Simulation summary

[PBEsol ΔSCF on r2SCAN+rVV10 geometries] monoclinic HfO2(-111) fluorinated to 18.3 F atoms/nm², Hf atom (in HfI3; bonded to 3 I, and to 3 F of the surface) of reacted HfI4 (split into HfI3 (on F) and I (on Hf)), surface concentration Γ = 0.76 nm⁻² (remark: its lab check passed, but had no case like this; the surface is metastable, as it has a lower form; its calibration, in a metal, may not carry over; other products may be lower; less sure for a transition metal in a compound): Hf 4f7/2 core-electron binding energy (CEBE) from the adsorbate-free substrate's vacuum level on a scale anchored to one measured line = 22.68 eV
[HSE06 ΔSCF on r2SCAN+rVV10 geometries] (101) face of alpha-cristobalite SiO2 carrying 4.9 hydroxyls per square nanometre as single silanols, Hf atom (in C6H19HfN4; bonded to 3 N, and to 2 O of the surface) of the adsorbed product of the step O-Hf(NEtMe)3* + N2H4 → O-Hf(NEtMe)2(NHNH2)* + HNEtMe (earlier: Hf(NEtMe)4 binds at O-H and loses NEtMe as HNEtMe), surface concentration Γ = 0.61 nm⁻² (remark: its lab check passed, but had no case like this; its calibration, in a metal, may not carry over; the product may have lower forms; less sure for a transition metal in a compound): Hf 4f7/2 core-electron binding energy (CEBE) from the adsorbate-free substrate's vacuum level on a scale anchored to one measured line = 21.16 eV
[PBEsol ΔSCF on r2SCAN+rVV10 geometries] bare Si(100) in the p(2×2) buckled-dimer reconstruction, Hf atom (bonded to 4 Cl, and to 2 Si of the surface) of intact adsorbed HfCl4, surface concentration Γ = 0.85 nm⁻² (remark: its lab check passed, but had no case like this; its calibration, in a metal, may not carry over; at best metastable, as a reacted form is lower; less sure, as electrons probably drifted into a level that the hole pulls down; less sure for a transition metal in a compound): Hf 4f7/2 core-electron binding energy (CEBE) from the adsorbate-free substrate's vacuum level on a scale anchored to one measured line = 21.79 eV
[PBEsol ΔSCF on r2SCAN+rVV10 geometries] (0001) surface of β-Si3N4 with NH2 and NH coverages of 6.0 and 6.0 nm⁻², Hf atom (in Cl4H5HfN3Ta; bonded to 3 N, and to 4 N of the surface) of the adsorbed product of the step Hf-N-H* + TaCl5 → Hf-N-TaCl4* + HCl (earlier: HfCl4 binds at N-H and loses Cl as HCl, then NH3 replaces the grafted group's Cl with NH2, releasing HCl (three times)), surface concentration Γ = 0.67 nm⁻² (remark: its lab check passed, but had no case like this; its calibration, in a metal, may not carry over; the product may have lower forms; less sure for a transition metal in a compound): Hf 4f7/2 core-electron binding energy (CEBE) from the adsorbate-free substrate's vacuum level on a scale anchored to one measured line = 19.02 eV